Computed values

## BaAg2GaGe(100) (No. 129), slab thickness = 9.1 Å
r2SCAN-L results
remark: doubtful: it includes the strain energy of another functional's geometry
specific surface energy: 0.7 J/m^2

## Mg4Au2Sn(10-11) (No. 166), slab thickness = 11.9 Å
r2SCAN results
specific surface energy: 0.8 J/m^2

## CsAlTe2 (I4/mcm), (101) surface, 13.9 Å film
PET-MAD-S 1.6 (machine-learned potential) results
specific surface energy: 0.2 J/m^2

## β-TaNO(100) (No. 14), slab thickness = 4.9 Å
PBEsol results
specific surface energy: 1.2 J/m^2